Simulation summary

Within r²SCAN, an In atom (bonded to 5 O; 3.51 Å from the defect) at an O vacancy (charge +2; the missing O was bonded to 2 In and 2 Zn; nearest metals In at 2.4 Å, Zn at 2.4 Å, In at 2.4 Å, Zn at 2.5 Å and Zn at 3.2 Å) in amorphous InGaZnO4 (cooled at 270 K/ps) (remark: not checked against measurements; a learned potential made the glass; without the cell's charged background, about 0.2 eV higher per unit of positive charge; with the core hole its sign may differ) is found to have an In 1s binding energy shift in the initial-state approximation, relative to the In mean in the pristine film of 0.58 eV and a ΔE_B(In 1s, initial state) with respect to the same site in the defect-free cell of 0.01 eV.